Computed values

| Crystal | Symmetry | Case | Method | Remark | Result |
|---|---|---|---|---|---|
| interstitial H near the interface of pseudomorphic Al0.5Ga0.5N on GaN(0001) | - | 5.1 Å into the GaN from interface 2, the N face, (000-1), of GaN against Al0.5Ga0.5N, bonded to 1 N at charge +1, bonded to 3 Ga at charge -1 | TASK | one site in one model; a metastable level in HSE06; the same calculation in HSE06 missed its lab check | transition level above valence band of GaN (0/-1) 1.47 eV |
| O-substituted N dangling bond (two Al and one Ga back-bond) near the interface of Si3N4 grown on the polar faces of Al0.25Ga0.75N | - | Si3N4/Al0.25Ga0.75N interface 2, nitrogen-polar (000-1) orientation of the Al0.25Ga0.75N, 1.0 Å into the Al0.25Ga0.75N | r2SCAN | one site in one model; not checked against measurements | passivation reaction energy (negative if exothermic) exchanging atoms with O2 molecules and N2 molecules (Fermi level at mid-gap of Al0.25Ga0.75N) -4.18 eV |
| α-aluminium oxide | R-3c, rhombohedral | yttrium–gallium defect pair (Y_{Al}–Ga_{Al}), ground-state structure at each charge state q | r2SCAN | not checked against measurements | relaxation volume (charge +1, Fermi level at the valence band top) 16.8 Å³; relaxation volume (charge +1, Fermi level at the conduction band bottom) 24.8 Å³ |
| N2H4* dissociation to NH2NH* and H* on the Mo(110) surface with 2.3 preadsorbed EtCp ligands per nm² | - | lateral cell area: 1.75 nm² | harmonic transition-state theory on optB88-vdW//rev-vdW-DF2 | the same calculation in rev-vdW-DF2 missed its lab check on clean surfaces' barriers | log10 of the forward rate constant in s⁻¹ (200 °C) 8.9; log10 of the forward rate constant in s⁻¹ (300 °C) 9.6; log10 of the forward rate constant in s⁻¹ (400 °C) 10.1; log10 of the backward rate constant in s⁻¹ (300 °C, per site at unit coverages) -2.3 |
| zincblende gallium(III) arsenide | F-43m, cubic | lithium–copper defect pair (Li_{i}–Cu_{Ga}), ground-state structure at each charge state q | r2SCAN | - | relaxation volume (charge -1, Fermi level at the valence band top) 1.0 Å³; relaxation volume (charge -1, Fermi level at the conduction band bottom) -16.7 Å³; slope of the formation energy with tensile biaxial strain in the (001) plane (charge -1, Fermi level at the valence band top) -5 meV/%; slope of the formation energy with tensile strain under uniaxial stress along [110] (charge -1, Fermi level at the valence band top, minimum over orientations) -3 meV/%; slope of the formation energy with tensile strain under uniaxial stress along [110] (charge -1, Fermi level at the valence band top, maximum over orientations) -2 meV/% |
| ordered Ga0.25Al0.75P | P-43m, cubic | substitutional lithium impurity at the gallium site (Li_{Ga}), ordered alloy | HSE06 | - | distance from the Li atom to its nearest neighbour, P (charge +4) 2.49 Å; displacement of the Li atom from the lattice site (charge +4) 2.38 Å; distance from the Li atom to its nearest neighbour, P (charge 0) 2.38 Å; displacement of the Li atom from the lattice site (charge 0) 0.02 Å; distance from the Li atom to its nearest neighbour, P (charge -1) 2.37 Å; displacement of the Li atom from the lattice site (charge -1) 0.05 Å |
| P_Zr substitutional defect in amorphous Ni50Zr50 | - | averaged over sites | r2SCAN | not checked against measurements; a learned potential made the glass; only 2 sites gave a value | substitution energy (against bulk P and bulk Zr) -1.31 eV |
| titanium mononitride | Fm-3m, cubic | triangular-microfaceted close-packed step (B step) between Ti-terminated (111) terraces, step one layer high on the unreconstructed (331) vicinal surface (terrace width 6.0 Å), edge termination lowest in PBEsol energy at midway μ, least-coordinated atom Ti, 3-fold, N-rich by 0.67 atoms per period relative to bulk and terrace stoichiometry | PBEsol | such dipoles came out smaller than the few measured ones | step dipole moment per period (positive if it lowers the work function) 0.439 D |
| diamond cubic elemental silicon | - | carbon–tellurium defect pair (C_{i}–Te_{Si}), M_tot = 1 μ_B at q = +1, M_tot = 0 μ_B at q = 0 | DD-r²SCAN | - | transition level above valence band (+1/0) 0.60 eV; transition level below conduction band (+1/0) 0.55 eV |
| molybdenite (molybdenum(IV) sulfide) | P6_3/mmc, hexagonal | oxygen–chlorine defect pair (O_{S}–Cl_{S}), 2H polytype, at the measured lattice, charge 0, Cs symmetry, local vibrational mode: the highest of 3, mainly a stretch of Mo-O | r2SCAN | - | isotope shift of the harmonic wavenumber (¹⁸O in place of ¹⁶O at the defect's O) -23.0 cm-1 |
| restructured clean m-ZrO2(001) after substituting 2 F for each of 8.4 O atoms per nm² | - | A = 1.07 nm² per surface cell | r²SCAN+rVV10 | a rebuilt layer, which a real surface needn't reach | shift of the vacuum level from the unmodified surface (against the potential deep in the slab) 1.37 eV |
| amorphous Ga2O3 | - | O atom (bonded to 3 Ga; 3.43 Å from the defect) at interstitial H (charge -1; as H on metal; nearest metals Ga at 1.5 Å, Ga at 2.5 Å, Ga at 2.8 Å, Ga at 3.2 Å and Ga at 3.4 Å) | r2SCAN | not checked against measurements; a learned potential made the glass; usually not the lowest form at this charge; without the cell's charged background, about 0.2 eV higher per unit of positive charge; with the core hole its sign may differ | initial-state O 1s binding-energy shift (relative to its element's mean in the defect-free film) 0.02 eV; initial-state O 1s binding-energy shift (relative to the same atom without the defect) -0.01 eV |
| rutile stannic oxide | - | niobium–gallium defect pair (Nb_{Sn}–Ga_{Sn}), charge +1, spin 1/2, about Cs symmetry, nucleus: Nb with 6 O at 1.86 to 2.09 Å, part of the defect, 4.81 Å from the atom with the most spin | HSE06 | not checked against measurements | quadrupole coupling eQVzz/h of ⁹³Nb 49.7 MHz; field-gradient asymmetry η 0.69 |
| aqueous conversion of [VF5(H2O)]⁻ (octahedral, doublet) to [VF5]⁻ (trigonal bipyramidal, doublet) | - | water gained or lost referenced to the liquid | LC-ωPBE-D3(BJ)/SMD//B3LYP-D4 with no outer waters | not checked against measurements | standard Gibbs energy change at 25 °C 7.8 kJ/mol |
| a 4-atom Fe cluster on bare MgO(100) | - | lowest form found, unreacted with the surface | r²SCAN+rVV10 | this method missed its lab check; a larger cell may hold a lower, longer shape | binding energy per atom against isolated adatoms (positive if bound) 0.85 eV; energy to detach one atom as an isolated adatom 1.80 eV; energy per atom relative to the bulk metal 2.32 eV; binding energy per atom against free atoms (positive if bound) 2.56 eV; energy to split into adsorbed clusters of 2 and 2 atoms 2.42 eV |
| wurtzite-phase AlN(0001) layer between two platinum (111) contacts held at the same potential | - | 8 cation planes thick, fcc Pt strained to fit the film, abrupt single-domain model, with 2/3 N added for each outermost cation at its top interface, polarized toward the top interface, at the interface that the polarization points toward | r²SCAN+rVV10 | not checked against measurements; an electrode reconstructed | distance from the film's outermost cations to the electrode's first plane 2.98 Å; buckling of the electrode's first plane 1.10 Å; Bader charge of the nearer half of the electrode 1.64 e/nm²; mean Bader charge of the film's outermost N -1.85 e; greatest height of the film's N beyond its outermost cations 1.85 Å |
| interstitial H near the interface of amorphous SiO2 on monolayer MoS2 | - | 0.4 Å into the monolayer MoS2 from interface 1, bonded to 1 O at charge +1, bonded to 1 S at charge -1 | HSE06+D3(BJ) | one site in one model | net spin moment (charge state -1) 0.00 μB; length of the H atom's shortest bond, to S (charge state -1) 1.395 Å; intrinsic atomic orbital (IAO) charge of the H atom (charge state -1) 0.02 e |
| hydrolytic cleavage of the scandium–nitrogen bond of the ScN model compound Sc(OH)2(H2O)-NHSc(OH)2(H2O) by H3O⁺ in aqueous acid | - | 3 more waters included explicitly, 1 mol dm⁻³ etchant, proceeds by hydrolysis | r²SCAN-D4/SMD//B3LYP-D4 | this method missed its lab check; the change with temperature is unreliable; the metal has fewer neighbors than in many solids, so may react far more easily than its film; the metal may hold too few waters; ωB97M-V's barriers on metals are below measured ones; forms with a further bridge, which can be much lower, were left out | log10 of the Eyring rate per bond in s⁻¹ (80 °C, 1 mol/L of etchant) 5.5; log10 of the Eyring rate per bond in s⁻¹ (160 °C, 1 mol/L of etchant) 6.7 |
| layered hexagonal phase of AlN containing magnesium at 25% and tantalum at 12.5% of the cation sites, constrained to stay flat | - | epitaxially strained to the (0001) plane of the wurtzite phase at -3% biaxial strain, single Al30Mg12Ta6N48 SQS | r²SCAN+rVV10 | the same calculation in HSE06 missed its lab check | calculated band gap (counting any defect levels) 1.01 eV |
| Co at the Σ3 (111)[1-10] symmetric tilt grain boundary (coherent twin) in fcc Rh | - | substituting for Rh, 5.33 solute atoms per nm² | PBEsol + Landauer transport | the same calculation in r2SCAN missed its lab check on pure metals' clean boundaries; what a magnetic solute adds depends strongly on the functional; may not be converged | specific resistance of one spin channel alone (spin up) 0.591 fΩ m²; specific resistance of one spin channel alone (spin down) 0.344 fΩ m² |
| one Cl atom replacing one O atom in a-InGaZnO4 | - | O site with Zn–O = 1.91 Å and In–O = 2.16, 2.16, 2.29 Å before defect formation | HISS | a learned potential made the glass; not checked against measurements; one site in one model | Fermi level, counted upwards from the conduction band minimum, at which the ion takes two electrons and parts into a neutral O vacancy and a distant ion (charge +1) 0.22 eV |
| amorphous In-Ga oxide (In:Ga = 1:1) | - | In atom (bonded to 5 O; 3.71 Å from the defect) at an O vacancy (charge +2; the missing O was bonded to 1 In and 2 Ga; nearest metals Ga at 1.8 Å, In at 1.9 Å, Ga at 2.9 Å, Ga at 3.2 Å and In at 3.7 Å) | HSE06 on r²SCAN geometries | such values missed their lab check, which had only other elements; a learned potential made the glass | quadrupole coupling C_Q of ¹¹⁵In 168 MHz |
| ordered GeSe0.25S0.75 | P-1, triclinic | substitutional phosphorus impurity at the selenium site (P_{Se}), ordered alloy | DD-RSH-CAM | this method missed its lab check | highest stable charge 0.00 e; lowest stable charge -1 e |
| a Ge dangling bond (backed by two Ge and one O) near the interface of Al2O3 on Ge(001) | - | 0.3 Å into the Ge from interface 2, the lower (001) face of Ge against Al2O3, total charge 0, reaction: Ge-H → bare Ge + H on a nearby anion | RPBE + transition-state theory with a kT/h prefactor | one path at one site in one model; the products have a lower arrangement; not checked against measurements | log10 of the zero-point-corrected reverse rate per second (at 125 °C) 9.0; log10 of the zero-point-corrected reverse rate per second (at 400 °C) 10.8 |
| cristobalite-like germanium(IV) selenide | I-42d, tetragonal | substitutional gold impurity at the germanium site (Au_{Ge}) | r²SCAN+rVV10 | - | Bader charge of the Au atom (defect charge +2) 0.13 e; Bader charge of the Au atom (defect charge +1) 0.09 e; Bader charge of the Au atom (defect charge 0) 0.12 e; Bader charge of the Au atom (defect charge -1) 0.10 e; Bader charge of the Au atom (defect charge -2) 0.06 e; Bader charge of the Au atom (defect charge -3) -0.01 e |
| amorphous In-Ga oxide (In:Ga = 1:5) | - | O vacancy holding one H (charge 0; as H on metal; the missing O was bonded to 1 In and 2 Ga; nearest metals Ga at 1.9 Å, In at 2.2 Å, Ga at 2.3 Å, Ga at 3.1 Å and Ga at 3.5 Å) | r2SCAN | not checked against measurements; a learned potential made the glass; this form is never the stable one in HSE06 | standard deviation of the whole ESR pattern from In, Ga and H hyperfine splittings 382.2 mT; standard deviation of the whole ESR pattern from In, Ga and H hyperfine splittings (without the nucleus that adds most) 23.0 mT; participation ratio of the spin (as a share of a cell of about 180 atoms) 0.039 |
| amorphous In-Ga-Zn oxide (In:Ga:Zn = 5:1:6) | - | O atom (of a hydroxyl; neighbours In at 2.18 Å (which has 5 O), In at 2.26 Å (6 O), In at 2.26 Å (6 O); H at 1.032 Å; 1.03 Å from the defect) at interstitial H (charge +1; as a hydroxyl; nearest metals In at 2.4 Å, Zn at 2.5 Å, In at 2.6 Å, In at 2.7 Å and In at 3.0 Å) | LAK on r²SCAN geometries | such values missed their lab check; a learned potential made the glass | quadrupole coupling C_Q of ¹⁷O 4.42 MHz; field-gradient asymmetry η 0.63 |
| Ag | Fm-3m | Mo on Ag's site next to a vacancy of Ag, in the lowest form on its migration path | RPBE | a rival form or path lies close; the same calculation in PBEsol missed its lab check | relaxation volume -4.2 Å³ |
| amorphous In-Zn mixed oxide with a molar In-to-Zn ratio of 1:5 | - | Zn atom (bonded to 4 O; 3.29 Å from the defect) at an O vacancy holding one H (charge +1; as H on metal; the missing O was bonded to 1 In and 3 Zn; nearest metals Zn at 2.1 Å, Zn at 2.2 Å, Zn at 2.4 Å, In at 2.4 Å and Zn at 3.1 Å) | r2SCAN | not checked against measurements; a learned potential made the glass; without the cell's charged background, about 0.2 eV higher per unit of positive charge; with the core hole its sign may differ | initial-state Zn 1s binding-energy shift (relative to its element's mean in the defect-free film) -0.28 eV; initial-state Zn 1s binding-energy shift (relative to the same atom without the defect) 0.02 eV |
| NiCl2(10-14) slab with one more NiCl2 unit | - | added Ni atom (originally bonded to 4 Cl) carrying 1 OCH3 (the surface has 1 Cl fewer), A = 1.44 nm² per surface cell | r²SCAN+rVV10 | - | Bader charge of the Ni atom 1.08 e; total Bader charge of the ligands -0.56 e; outward displacement of the Ni atom 0.79 Å; length of the Ni atom's shortest bond to the surface 2.13 Å; number of the Ni atom's remaining bonds to the surface 2 |
| F/AlN(0001) at θ = 0.75 F per surface Al | - | C atom (bonded to 3 H and Si, and to Al of the surface) of intact adsorbed SiMe3(NMe2), 1.00 nm⁻² coverage | HSE06 ΔSCF on r²SCAN+rVV10 geometries | not checked against measurements; the slab has an unscreened polarization field; a bond of the surface opens | core-level C 1s binding-energy shift (relative to C bonded to 3 H and Si in gaseous SiMe3(NMe2)) 0.72 eV |
| reaction HfCp2Cl2* + SiI3* → HfCp2Cl* + SiClI3* on Si-terminated HfSi(210) (axes b < c < a) | - | - | rev-vdW-DF2 | this method puts whole depositions too far uphill; an adsorbate has partly split; a pose with a barely broken bond is lower | reaction energy (each species adsorbed separately) 0.67 eV |